Calculated properties

Calculations on an In atom (bonded to 5 O; 2.95 Å from the defect) at interstitial H (charge -1; as H on metal; nearest metals In at 2.0 Å, In at 2.1 Å, In at 2.8 Å, In at 3.0 Å and Zn at 3.0 Å) in In-Zn-O in the amorphous phase (In:Zn at. ratio 2:1) with r2SCAN (remark: not checked against measurements; a learned potential made the glass; usually not the lowest form at this charge; includes a lasting rearrangement of the glass; without the cell's charged background, about 0.2 eV higher per unit of positive charge; with the core hole its sign may differ) yield an initial-state In 1s binding energy relative to the average for indium in the defect-free film of 0.31 eV and an initial-state indium 1s core-electron binding energy minus that of the same atom without the defect of -0.11 eV.